ordered Hg0.75Zn0.25Te (space group I-42m) / DFT-HSE06 (remark: k-mesh untested) / HSE06 lattice thermal conductivity in the a direction at 300 K from the phonon BTE 0.99 W/m·K / b-axis lattice thermal conductivity at 300 K (HSE06, phonon BTE) 0.99 W/m·K / κ_L along c at 300 K (HSE06, phonon BTE) 1.01 W/m·K / average lattice thermal conductivity without isotope scattering at 300 K from the Boltzmann transport equation using HSE06 1.00 W/m·K / largest eigenvalue of the κ_l tensor at 300 K (HSE06 + BTE) 1.01 W/m·K
HfTa2N (space group I4/mmm) / DFT-r2SCAN / rigidity modulus 108 GPa / Young's modulus of elasticity 281 GPa
Ba11(CN2)2N6 (space group Pnn2), temperature: 900, bands: hse06, carriers: holes, doping: 19 / strained cells' stresses (r2SCAN) / longitudinal elastic constant supplied to AMSET 62 GPa
KLiBaZnF6 (space group F-43m) / DFT-r2SCAN / lattice thermal conductivity along the a axis at 300 K from the Boltzmann transport equation with r2SCAN 1.87 W/m·K / lattice thermal conductivity along the b axis at 300 K (BTE, r2SCAN) 1.87 W/m·K / lattice thermal conductivity along the c axis at 300 K (BTE, r2SCAN) 1.87 W/m·K / thermal-conductivity-weighted median phonon mean free path at 300 K from r2SCAN BTE calculations 6.7 nm / directionally averaged lattice thermal conductivity κ_l at 300 K for a monoisotopic composition (Peierls–Boltzmann equation, r2SCAN) 1.88 W/m·K / proportion of heat-carrying phonon scattering due to four-phonon interactions in an r2SCAN BTE calculation at 300 K 16.0 %
Sr5Ti2N6 (space group C2/c) / r2SCAN+rVV10 / ΔH_f -1.32 eV per atom
Sr2CuCoN2 (space group P42/mnm) / DFT-r2SCAN / bulk modulus B_0 93 GPa
alpha-dicalcium silicate (space group P-3m1) / DFT-r2SCAN / net magnetic moment μ 0.00 Bohr magnetons per atom
ordered Mg0.75Hg0.25Se (space group P-43m) / strained cells' stresses (r2SCAN+rVV10) / longitudinal elastic constant supplied to AMSET 72 GPa